Simulation summary

Q: What does DD-RSH-CAM give for an O(F) center in tetragonal magnesium difluoride (remark: the host's gap may be too wide; this method missed its lab check)?
A: The (-1/0) acceptor level above the valence band is 8.96 eV and the (-1/0) acceptor level below the conduction band is 5.25 eV.

Task: estimate the r2SCAN meta-GGA result for B at the coincidence interface of Rh(111) with O-terminated α-quartz SiO2(0001) (one solute atom per 0.81 nm², matched at 13:4 surface cells, rotated by 13.9°, SiO2 strained by -1.5% and -1.5%) (remark: this method missed its lab check; an idealized interface, with no sites tried inside the SiO2; the host has moments that may be an artifact; the fracture surfaces are metastable; the bare oxygen-rich face may have a lower form).
Answer: change in Griffith work of interfacial separation per solute atom (Rice-Wang, negative if embrittling), solute on the rhodium fracture surface 1.11 eV and areal change in interface separation energy caused by the solute, solute left on the Rh surface 0.22 J/m2

Task: estimate the rev-vdW-DF2//r²SCAN+rVV10 result for MoO2Cl2 adsorbed on a full inhibitor layer of ethanol (bound by EtOH → C2H5O* + ½ H2; 5.4 per nm²) on clean Co(0001) surface (supercell area of 1.47 nm²) (remark: not checked against measurements; it binds more strongly between the inhibitors; the adsorbed precursor is ionized, so this holds only at about one per cell).
Answer: adsorption energy of the intact molecule, negative when bound -0.69 eV

Q: What does LAK + Landauer transport give for Al impurity at the fcc Cu Σ9 (221)[1-10] symmetric tilt GB (dopant on Cu site, 5.21 dopant atoms/nm²) (remark: the same calculation in r2SCAN missed its lab check on pure metals' clean boundaries; the solute hardly binds there; the solute's site lies off the boundary plane; may not be converged)?
A: The ΔRA relative to the clean boundary is 0.077 fΩ m², the area-normalized resistance is 0.331 fΩ m², the average electron reflection coefficient is 27.4 % and the area-normalized Landauer conductance is 0.8261 ×10¹⁵ S/m².